Simulation summary

Cu3MgFe2O8 (R-3m) was studied in r2SCAN+U, where its density ρ equals 5.31 g/cm³, its energy above the convex hull of competing phases equals 21 meV atom⁻¹ and its DOS at E_F equals 0.29 per eV per atom. Within DFT (r2SCAN), an InGa₁₅Te₈Se₃₂(101) slab (I-4) is found to have a surface energy σ of 0.33 J/m^2.